Simulation summary

formula  space group  case  theory  remark  result  experimental value
Cu3Mg2SbO6  #167  -  r2SCAN  -  vibrational frequency with the highest IR intensity 651 cm-1; integrated molar absorption coefficient of the strongest IR band 2022 km/mol; total infrared absorption intensity 5733 km/mol; highest LO frequency of the IR-active modes 774 cm-1  -
YBiRuO6  #163  -  r2SCAN  has imaginary modes  most negative phonon frequency -36 cm-1  -
AsPO4  #11  -  r2SCAN+rVV10  has imaginary modes; without LO-TO splitting  maximum zone-center phonon frequency (no LO-TO splitting) 1134 cm-1  -
Ti6C5  #12  -  r2SCAN  -  dν/dP of the highest-wavenumber mode 3.0 cm-1/GPa; mode Grüneisen parameter of the highest-frequency phonon 0.90; lowest mode Grüneisen parameter γi, excluding modes below 50 cm-1 0.9; bulk modulus of elasticity 215 GPa  -
Pb2VO2F5  #2  -  HSE06  -  electronic contribution to the dielectric constant 3.45; refractive index 1.86; double refraction 0.145; R (below Eg) 0.090; electronic polarizability volume 15.5 Å³ per formula unit  -
YSeS  #71  CB electrons  HSE06+SOC  -  Seebeck coefficient α for a doping density of 1e+18/cm³ at 600 K -660 μV/K; Seebeck coefficient α for a doping density of 1e+19/cm³ at 600 K -462 μV/K; Seebeck coefficient α for a doping density of 1e+20/cm³ at 600 K -265 μV/K; Seebeck coefficient α for a doping density of 1e+21/cm³ at 600 K -76 μV/K  -
RbMnO4  #62  -  r2SCAN  -  average phonon frequency of the Rb atoms 73 cm-1; average phonon frequency of the Mn atoms 439 cm-1; average phonon frequency of the O atoms 428 cm-1  -
CaWO4  #36  -  r2SCAN  -  average ion-clamped dielectric constant 4.72  CaWO4 (scheelite, I41/a): electronic permittivity 3.75 (along c)
Sc2SeS2  #71  at 600 K  r2SCAN  -  frequency below which phonons contribute 50% of κL in 100 nm grains 99 cm-1; frequency below which phonons contribute 90% of κL in 100 nm grains 213 cm-1  -
kermesite (Sb2OS2)  #2  -  r2SCAN+SOC  -  intrinsic Seebeck coefficient at 900 K with DOS scattering -737 μV/K  -
Li10Zn4O9  #137  at 300 K  r2SCAN  -  cubic anharmonicity of the forces at classical thermal amplitudes as a percentage of the harmonic term 24; four-phonon percentage of the total scattering rate of heat-carrying phonons 5; coherence contribution to lattice thermal conductivity in percent 12  -
Hg3BeTe4  #121  CB electrons  HSE06+SOC  -  Seebeck coefficient α for a doping density of 1e+18/cm³ at 300 K -151 μV/K; Seebeck coefficient α for a doping density of 1e+19/cm³ at 300 K -48 μV/K  -
Sr2CaTeO6  P21/c  holes  HSE06+SOC  The holes are so heavy that they may hop rather than move in bands, which the calculation assumes  Seebeck coefficient α for a doping density of 1e+18/cm³ at 900 K 904 μV/K; Seebeck coefficient α for a doping density of 1e+19/cm³ at 900 K 705 μV/K; Seebeck coefficient α for a doping density of 1e+20/cm³ at 900 K 507 μV/K; Seebeck coefficient α for a doping density of 1e+21/cm³ at 900 K 310 μV/K  -
β-ZrNI  -  CB electrons  HSE06+SOC  -  Seebeck coefficient α for a doping density of 1e+18/cm³ at 300 K -577 μV/K; Seebeck coefficient α for a doping density of 1e+19/cm³ at 300 K -378 μV/K; Seebeck coefficient α for a doping density of 1e+20/cm³ at 300 K -181 μV/K; Seebeck coefficient α for a doping density of 1e+21/cm³ at 300 K -31 μV/K  -
TeSe  P1  -  r2SCAN  signs depend on the cell's orientation  d11 coefficient for second-harmonic generation 478 pm/V; d12 coefficient for second-harmonic generation -385 pm/V; d14 coefficient for second-harmonic generation 62.6 pm/V; d22 coefficient for second-harmonic generation -58.2 pm/V; d13 coefficient for second-harmonic generation 23.4 pm/V; d16 coefficient for second-harmonic generation -17.2 pm/V  -
WMoSe4  P-6m2  holes  HSE06+SOC  -  maximum PF/τ at 300 K 6.3 ×10¹⁰ W/(m K² s); maximum PF/τ at 600 K 14 ×10¹⁰ W/(m K² s); maximum PF/τ at 900 K 22 ×10¹⁰ W/(m K² s)  -
CdZnSeS  #156  -  r2SCAN  -  effective e33 along the optimum direction 0.25 C/m²; effective d33 along the optimum direction 5.7 pC/N; max. shear d coefficient 10.2 pC/N; magnitude of the hydrostatic piezoelectric coefficient dh 0.9 pC/N; maximum g33 over all directions 69.4 mV m/N; maximum thickness-mode electromechanical coupling coefficient k_t² 0.9 %  -
Ca2Al2O5  #69  CB electrons  HSE06+SOC  -  maximum PF/τ at 300 K 2.8 ×10¹⁰ W/(m K² s); maximum PF/τ at 600 K 7.7 ×10¹⁰ W/(m K² s); maximum PF/τ at 900 K 14 ×10¹⁰ W/(m K² s)  -
SnGe2Si  I-42d  electrons  r2SCAN+SOC  The undoped crystal's own electrons and holes change the coefficient by 10 μV/K or more up to 10¹⁸ per cm³ at 600 K and up to 10¹⁹ at 900 K, and the second set's often at heavier doping and lower temperature too. Those values hang on the gap, and on giving electrons and holes the same relaxation time. r2SCAN usually makes a gap too narrow. HSE06 gives these bands a gap of 0.92 eV  Seebeck coefficient α for a doping density of 1e+18/cm³ at 600 K -563 μV/K; Seebeck coefficient α for a doping density of 1e+19/cm³ at 600 K -381 μV/K; Seebeck coefficient α for a doping density of 1e+20/cm³ at 600 K -199 μV/K; Seebeck coefficient α for a doping density of 1e+21/cm³ at 600 K -78 μV/K  -
AgCd2GaSe2S2  #8  -  r2SCAN+rVV10  -  ΔEf -0.59 eV/atom  -
orthorhombic BaNi2P4  -  -  HSE06+SOC  -  intrinsic a-axis thermopower at 300 K 3 μV/K; intrinsic a-axis thermopower at 600 K 5 μV/K; intrinsic a-axis thermopower at 900 K 8 μV/K; Seebeck tensor component Sbb at 300 K without doping 7 μV/K; Seebeck tensor component Sbb at 600 K without doping 14 μV/K; Seebeck tensor component Sbb at 900 K without doping 19 μV/K  -
Yb4Mg3H14  #189  holes  r2SCAN+SOC  The undoped crystal's own electrons and holes change the coefficient by 10 μV/K or more up to 10¹⁹ per cm³ at 300 K, up to 10²¹ at 600 K and up to 10²¹ at 900 K, and the second set's often at heavier doping and lower temperature too. Those values, of which some even have their sign reversed, hang on the gap, and on giving electrons and holes the same relaxation time. r2SCAN usually makes a gap too narrow. HSE06 gives these bands a gap of 1.83 eV; The holes are so heavy that they may hop rather than move in bands, which the calculation assumes  Seebeck coefficient α for a doping density of 1e+18/cm³ at 300 K -688 μV/K; Seebeck coefficient α for a doping density of 1e+19/cm³ at 300 K 195 μV/K; Seebeck coefficient α for a doping density of 1e+20/cm³ at 300 K 503 μV/K; Seebeck coefficient α for a doping density of 1e+21/cm³ at 300 K 312 μV/K  -
ZnRuO4  #13  at 600 K  r2SCAN  -  cubic anharmonicity of the forces at classical thermal amplitudes as a percentage of the harmonic term 23; four-phonon percentage of the total scattering rate of heat-carrying phonons 13; coherence contribution to lattice thermal conductivity in percent 19  -
NdBi2O4Cl  P4/mmm  -  r2SCAN  4f levels left out  theoretical band gap 1.73 eV  -
BaNb2O3(PO4)2  #167  -  r2SCAN  -  vib. free energy (50 K) 82 meV per atom; vib. free energy (100 K) 80 meV per atom; vib. free energy (200 K) 71 meV per atom; vib. free energy (298 K) 55 meV per atom; vib. free energy (600 K) -28 meV per atom; vib. free energy (1000 K) -190 meV per atom  -
Ga2Se2S  #109  at 600 K  r2SCAN+rVV10  -  cubic anharmonicity of the forces at classical thermal amplitudes as a percentage of the harmonic term 26; four-phonon percentage of the total scattering rate of heat-carrying phonons 36; coherence contribution to lattice thermal conductivity in percent 15  -
YBiO4  P21/c  electrons  r2SCAN+SOC  -  Seebeck coefficient α for a doping density of 1e+18/cm³ at 900 K -545 μV/K; Seebeck coefficient α for a doping density of 1e+19/cm³ at 900 K -349 μV/K; Seebeck coefficient α for a doping density of 1e+20/cm³ at 900 K -170 μV/K; Seebeck coefficient α for a doping density of 1e+21/cm³ at 900 K -60 μV/K  -
CaCuAs  #194  holes  r2SCAN+SOC  The undoped crystal's own electrons and holes change the coefficient by 10 μV/K or more up to 10¹⁹ per cm³ at 300 K, up to 10¹⁹ at 600 K and up to 10²⁰ at 900 K, and the second set's often at heavier doping and lower temperature too. Those values hang on the gap, and on giving electrons and holes the same relaxation time. r2SCAN usually makes a gap too narrow. HSE06 gives these bands a gap of 0.48 eV  maximum power factor per unit relaxation time (PF/τ) for Seebeck magnitudes ≥ 100 μV/K at 300 K 4.1 ×10¹⁰ W/(m K² s); maximum power factor per unit relaxation time (PF/τ) for Seebeck magnitudes ≥ 100 μV/K at 600 K 12 ×10¹⁰ W/(m K² s); maximum power factor per unit relaxation time (PF/τ) for Seebeck magnitudes ≥ 100 μV/K at 900 K 21 ×10¹⁰ W/(m K² s)  -
HfAl4C4  #164  -  r2SCAN+SOC  The undoped crystal's own electrons and holes change the coefficient by 10 μV/K or more up to 10²¹ per cm³ at 300 K, up to 10²¹ at 600 K and up to 10²¹ at 900 K, and the second set's often at heavier doping and lower temperature too. Those values, of which some even have their sign reversed, hang on the overlap, and on giving electrons and holes the same relaxation time. r2SCAN can close a real gap. HSE06 gives these bands no gap  relaxation-time-normalized electrical conductivity of the undoped crystal at 300 K 64 ×10¹⁸ per Ω m s; relaxation-time-normalized electrical conductivity of the undoped crystal at 600 K 66 ×10¹⁸ per Ω m s; relaxation-time-normalized electrical conductivity of the undoped crystal at 900 K 69 ×10¹⁸ per Ω m s  -
RuTeSe  #198  -  r2SCAN  without LO-TO splitting  maximum zone-center phonon frequency (no LO-TO splitting) 253 cm-1  -
K5La4Si4O16F  I-4  -  r2SCAN  -  phonon cut-off frequency ν_max 986 cm-1; highest long-wavelength LO phonon frequency ωLO 982 cm-1; average phonon frequency 363 cm-1; Debye temperature θD from the average phonon frequency 697 K; largest gap in the phonon spectrum 285 cm-1; phonon zero-point energy EZP 67.6 meV per atom  -
ZnS2O7  #2  -  r2SCAN  -  average phonon frequency of the Zn atoms 165 cm-1; average phonon frequency of the S atoms 678 cm-1; average phonon frequency of the O atoms 522 cm-1  -